compound & symmetry & system & theory & remark & surface energy (at mid-range chemical potentials) [J/m²] \\
\hline
Ni₂Si & Pnma & (012) facet, outer planes as cut: Ni/Ni/Ni/Ni at depths of 0.0/0.1/0.5/0.6 Å, axes: 5.0 × 3.7 × 7.0 Å & optB88-vdW//rev-vdW-DF2 & not checked against measurements & 2.35 \\